Computed values

We ran DFT (PBEsol) on In on Co's site in hcp Co (P63/mmc) (remark: the same calculation in RPBE missed its lab check) and found that its lowest principal value of the elastic dipole (positive if it expands the crystal) is 12.3 eV, its middle principal value of the elastic dipole (positive if it expands the crystal) is 12.3 eV and its highest principal value of the elastic dipole (positive if it expands the crystal) is 13.4 eV.
When gaseous AlMe3(PH3) (name: trimethyl(phosphine)aluminium) is calculated with ωB97M-V//ωB97X-D3(BJ), the C 2p share of the orbital emptied by vertical ionization is 77 %, the Al 3p share of the orbital emptied by vertical ionization is 9 %, the H 1s share of the orbital emptied by vertical ionization is 7 %, the C 2s share of the orbital emptied by vertical ionization is 5 % and the root-mean-square radius of the orbital emptied by vertical ionization is 2.0 Å.
We ran ωB97M-V//ωB97X-D3(BJ) on electron-attachment-induced AsH3 loss from gas-phase BCl3(AsH3) giving BCl3⁻ (remark: not checked against measurements) and found that its thermochemical threshold energy at 0 K is -0.49 eV.
When the elementary step NH3* + O* → NH2* + OH* on Mo(110) is calculated with optB88-vdW//rev-vdW-DF2 (remark: not checked against measurements), the reaction energy (each species adsorbed separately) is 0.30 eV.